Computed values

crystal & system & theory & remark & result \\
\hline
β-Si3N4(0001) with NH2 at 6.0 × 10¹⁴ cm⁻² and NH at 6.0 × 10¹⁴ cm⁻² & reaction N-Zr(NMe2)3* + NH3 + NH3 → N-Zr(NH2)(NMe2)2* + HNMe2 + NH3 (co-reactant's ligand exchange; following N-H* + Zr(NMe2)4 → N-Zr(NMe2)3* + HNMe2; the grafted Zr is bonded to one NH and one NH2 of the surface), 1.50 nm² cell & HSE06-D3(BJ)//r2SCAN+rVV10 with a ωB97M-V cluster correction & not checked against measurements; includes a rearrangement of the surface & binding energy of both co-adsorbed molecules before reaction, negative if bound -0.94 eV \\
hydroxylated α-quartz SiO2(0001) with 9.7 geminal silanols per nm² & etch step (*O)2Si(OH)2 + HCl(g) + H2O(g) → (*O)2SiCl(OH) + H2O(g) + H2O(g) (HCl replacing OH, with H2O as the proton's relay), 1.44 nm² cell & RPBE//r2SCAN+rVV10 & not checked against measurements; a proton is already shared or passed in the adsorbed state & initial-state coadsorption energy E_coads for both molecules (negative values indicate binding) -0.20 eV \\